Simulation summary

Task: estimate the r²SCAN+rVV10 result for perovskite SrTiO3 with 2 Sr replaced by Ca and 2 Ti by Zr in a supercell of 8 formula units (single stress-free SQS cell, P1) (remark: not checked against measurements).
Answer: mean Ca–X distance (X = bonded atom) 2.544 Å, shortest Ca–ligand distance 2.340 Å, effective coordination number (ECN) of calcium 8, largest Ca displacement magnitude u_max from ideal positions 0.36 Å, mean Sr–X distance (X = bonded atom) 2.687 Å and shortest Sr–ligand distance 2.450 Å